Simulation summary

| Compound | Space group | Functional | Absorption of a small sphere in water (400 to 700 nm) [μm²/μm³] | Absorption of a small sphere in water (700 to 1350 nm) [μm²/μm³] |
|---|---|---|---|---|
| Sn3SbTe2 | I4mm | r²SCAN+rVV10 | 8.7 | 1.9 |
| FeNi | C2/m | DFT-r2SCAN | 14 | 4.9 |
| Pd7AlGe2 | I4/mmm | DFT-r2SCAN | 19 | 4.6 |
| Y4Ag3Au2 | P-3m1 | DFT-r2SCAN | 30 | 5.1 |
| Ca2MgAu2In3 | Cm | DFT-r2SCAN | 14 | 5.6 |
| Ti6SiAs2 | P-62m | DFT-r2SCAN | 17 | 3.4 |
| Pt3AuB | C2/m | DFT-r2SCAN | 21 | 4.1 |
| Rh3B | Imm2 | DFT-r2SCAN | 12 | 2.9 |
| Pd6SbAs2 | C2/m | DFT-r2SCAN | 18 | 4.3 |
| Mg5Cu3 | P4/mmm | DFT-r2SCAN | 10 | 3.0 |
| Sc4PdCu3 | P4/mmm | DFT-r2SCAN | 28 | 8.1 |
| Ni3Pt4Al | I4/mmm | DFT-r2SCAN | 14 | 3.8 |
| RhBi2 | C2/m | r²SCAN+rVV10 | 13 | 4.8 |
| Mg2NiGa | P63/mmc | DFT-r2SCAN | 15 | 4.0 |
| Hf2Rh | I4/mmm | DFT-r2SCAN | 13 | 6.1 |
| BaNiRuAs2 | I-4m2 | DFT-r2SCAN | 19 | 8.8 |
| BaScCr2O8 | P-3m1 | r²SCAN+U | 2.1 | 0.20 |
| Ti5Ir3 | P4/mmm | DFT-r2SCAN | 9.8 | 3.7 |
| Zr5TaSi4 | P4/m | DFT-r2SCAN | 14 | 5.5 |
| Pd8Bi2Sb | Immm | DFT-r2SCAN | 19 | 5.2 |
| LiMg2Rh | Fm-3m | DFT-r2SCAN | 24 | 4.9 |
| LaCoSiN | P4/nmm | DFT-r2SCAN | 14 | 9.0 |
| Sc2RuSi2 | P4/mbm | DFT-r2SCAN | 14 | 6.5 |
| Pt2ZrGe | Cmcm | DFT-r2SCAN | 10 | 4.4 |
| TaNbPd | I4mm | DFT-r2SCAN | 12 | 3.5 |
| NbVGeC | P-3m1 | DFT-r2SCAN | 14 | 4.9 |
| Mg5Rh2Au | Pbam | DFT-r2SCAN | 19 | 6.3 |
| Zr4AlGe | P4/mcc | DFT-r2SCAN | 17 | 5.9 |
| HgSn2Bi2 | C2/m | r²SCAN+rVV10 | 8.1 | 1.7 |
| Y2PdCu3 | Pmm2 | DFT-r2SCAN | 24 | 4.1 |
| Y2MgNi2 | Immm | DFT-r2SCAN | 19 | 6.2 |
| Mn2Pd3 | I4/mmm | DFT-r2SCAN | 12 | 3.7 |